DFT results

compound  space group  case  experiment  method  result
half-Heusler ScPdBi  F-43m  temperature: 300, bands: hse06, carriers: holes, doping: 19  -  AMSET without the carriers' screening of phonons (r²SCAN's bands fitted to HSE06's, with spin-orbit coupling)  p-type carrier mobility at room temperature computed with AMSET 691 cm² V⁻¹ s⁻¹; hole mobility μ_h at room temperature along the second-highest-mobility axis (AMSET) 691 cm² V⁻¹ s⁻¹; POP share of the total hole scattering rate at room temperature (pure crystal) 89 %; Fröhlich scattering rate for holes in the pristine material at room temperature 6.3 per ps; μ_p from AMSET at room temperature and 10¹⁹ holes/cm³ 375 cm² V⁻¹ s⁻¹; p-type conductivity at p = 10¹⁹ cm⁻³ and 300 K (AMSET) 602 S/cm
KSrBiTeO6  P-1  temperature: 300, bands: hse06, carriers: holes, doping: 19  -  AMSET (r²SCAN's bands fitted to HSE06's, with spin-orbit coupling)  p-type carrier mobility at room temperature computed with AMSET 26 cm² V⁻¹ s⁻¹; hole mobility μ_h at room temperature along the second-highest-mobility axis (AMSET) 14 cm² V⁻¹ s⁻¹; POP share of the total hole scattering rate at room temperature (pure crystal) 96 %; Fröhlich scattering rate for holes in the pristine material at room temperature 98.2 per ps; μ_p from AMSET at room temperature and 10¹⁹ holes/cm³ 36 cm² V⁻¹ s⁻¹; p-type conductivity at p = 10¹⁹ cm⁻³ and 300 K (AMSET) 58 S/cm
CaPbSe2  P4/mmm  -  -  AMSET without the carriers' screening of phonons (r²SCAN's bands fitted to HSE06's, with spin-orbit coupling)  p-type carrier mobility at room temperature computed with AMSET 504 cm² V⁻¹ s⁻¹; AMSET power factor S²σ at optimal hole doping at room temperature 2.8 μW/(cm K²); Seebeck coefficient calculated with AMSET at room temperature and a hole concentration of 10¹⁹ cm⁻³ 80 μV/K; peak p-type ZT at room temperature with an assumed lattice thermal conductivity 0.08; hole mobility μ_h at room temperature along the second-highest-mobility axis (AMSET) 537 cm² V⁻¹ s⁻¹; Fröhlich scattering rate for holes in the pristine material at room temperature 42.4 per ps
galena (lead sulphide)  -  temperature: 300, bands: hse06, carriers: holes, doping: 19  hole mobility = 600 cm²/(V s) (298 K, intrinsic)  AMSET (r²SCAN's bands fitted to HSE06's, with spin-orbit coupling)  p-type carrier mobility at room temperature computed with AMSET 436 cm² V⁻¹ s⁻¹; hole mobility μ_h at room temperature along the second-highest-mobility axis (AMSET) 436 cm² V⁻¹ s⁻¹; POP share of the total hole scattering rate at room temperature (pure crystal) 99 %; Fröhlich scattering rate for holes in the pristine material at room temperature 36.1 per ps; μ_p from AMSET at room temperature and 10¹⁹ holes/cm³ 927 cm² V⁻¹ s⁻¹; p-type conductivity at p = 10¹⁹ cm⁻³ and 300 K (AMSET) 1484 S/cm
BaSrAuSb  P4/nmm  temperature: 300, bands: hse06, carriers: holes, doping: 19  -  AMSET without the carriers' screening of phonons (r²SCAN's bands fitted to HSE06's, with spin-orbit coupling)  p-type carrier mobility at room temperature computed with AMSET 111 cm² V⁻¹ s⁻¹; hole mobility μ_h at room temperature along the second-highest-mobility axis (AMSET) 126 cm² V⁻¹ s⁻¹; POP share of the total hole scattering rate at room temperature (pure crystal) 94 %; Fröhlich scattering rate for holes in the pristine material at room temperature 42.7 per ps; μ_p from AMSET at room temperature and 10¹⁹ holes/cm³ 93 cm² V⁻¹ s⁻¹; p-type conductivity at p = 10¹⁹ cm⁻³ and 300 K (AMSET) 150 S/cm
SrGe2As2  P42mc  temperature: 300, bands: hse06, carriers: holes, doping: 19  -  AMSET without the carriers' screening of phonons (r²SCAN's bands fitted to HSE06's, with spin-orbit coupling)  p-type carrier mobility at room temperature computed with AMSET 128 cm² V⁻¹ s⁻¹; hole mobility μ_h at room temperature along the second-highest-mobility axis (AMSET) 131 cm² V⁻¹ s⁻¹; POP share of the total hole scattering rate at room temperature (pure crystal) 100 %; Fröhlich scattering rate for holes in the pristine material at room temperature 49.2 per ps; μ_p from AMSET at room temperature and 10¹⁹ holes/cm³ 102 cm² V⁻¹ s⁻¹; p-type conductivity at p = 10¹⁹ cm⁻³ and 300 K (AMSET) 163 S/cm
RbSnGe2As3  Pnma  temperature: 300, bands: hse06, carriers: holes, doping: 19  -  AMSET without the carriers' screening of phonons (r²SCAN's bands fitted to HSE06's, with spin-orbit coupling)  p-type carrier mobility at room temperature computed with AMSET 15 cm² V⁻¹ s⁻¹; hole mobility μ_h at room temperature along the second-highest-mobility axis (AMSET) 14 cm² V⁻¹ s⁻¹; POP share of the total hole scattering rate at room temperature (pure crystal) 83 %; Fröhlich scattering rate for holes in the pristine material at room temperature 77.6 per ps; μ_p from AMSET at room temperature and 10¹⁹ holes/cm³ 10 cm² V⁻¹ s⁻¹; p-type conductivity at p = 10¹⁹ cm⁻³ and 300 K (AMSET) 16 S/cm